At the r2SCAN+U+rVV10 level, Br8 Fe2 Y1 [Cm] shows a largest sphere-integrated spin magnetisation of 3.84 μ_B.